Computed values

HSE06 gives Zn₂Cd₃SSe₄ (Imm2, orthorhombic) a lowest q = 0 optical phonon frequency ν_opt (minus sign if imaginary) of 39.77 cm⁻¹. LDA gives HfZrS₃Se (Pm, monoclinic) an average volume per atom of 21.6 Å³ per atom. HSEsol gives ZrCuIn (P63mc) a computed Eg of 0.00 eV. r2SCAN predicts that AlInSi₂O₇ (C2, monoclinic) (remark: doubtful) has a hole effective mass (harmonic mean over directions) of 2.291 m0.